HSE06 hybrid DFT gives LaHS2 (space group P21/m) a softest optical mode frequency at q = 0 (negative if unstable) of 70.04 cm-1.

PBEsol+D3(BJ) predicts that calcium trisulfide (space group Aea2) has a softest optical mode frequency at q = 0 (negative if unstable) of -39.54 cm-1.

rVV10 predicts that AlSiTe3 (space group C2/m) (on the lattice of InSiTe3) has a softest optical mode frequency at q = 0 (negative if unstable) of 55.10 cm-1.

rVV10 gives Ge2Bi2STe4 (space group R3m) a softest optical mode frequency at q = 0 (negative if unstable) of 21.74 cm-1.

DFT (PBEsol) predicts that HfSnSe2Te2 (space group C2/m) has a softest optical mode frequency at q = 0 (negative if unstable) of 31.67 cm-1.

AM05 gives hafnium monosulfide (space group I41md) a softest optical mode frequency at q = 0 (negative if unstable) of 125.5 cm-1.

vdW-DF2 predicts that NiAs-type barium oxide (+2% biaxial strain in the (10-10) plane, other dimensions held) has a softest optical mode frequency at q = 0 (negative if unstable) of 66.04 cm-1.

r2SCAN meta-GGA gives La4Ru4Si3Ge (space group I4mm) (at 0.5 GPa) a softest optical mode frequency at q = 0 (negative if unstable) of 84.91 cm-1.

DFT-LDA predicts that Hg2Mg2Se3Te (space group P-4m2) (+0.8% biaxial strain in the (100) plane) has a softest optical mode frequency at q = 0 (negative if unstable) of 16.39 cm-1.

PET-MAD-S 1.6 (machine-learned potential) predicts that ZrPtGa (space group P63/mmc) (-0.75% uniaxial strain along [11-20]) has a softest optical mode frequency at q = 0 (negative if unstable) of -60.15 cm-1.

DFT (PBEsol) predicts that RhCo2Al4 (space group R-3m) has a softest optical mode frequency at q = 0 (negative if unstable) of 157.1 cm-1, a phonon-limited basal-plane resistivity at 300 K of 12.42 μΩ cm, a phonon-limited electrical resistivity ρc at 300 K of 25.13 μΩ cm, an e-ph coupling constant of 0.307 and an electronic mean free path ℓ at 300 K of 8.268 nm.

r2SCAN+D3(BJ) predicts that lanthanum gallate (space group P63/mmc) has a softest optical mode frequency at q = 0 (negative if unstable) of 53.30 cm-1, an average ε∞ of 4.117, a direction-averaged n(0) of 2.029 and a ne − no of -0.019.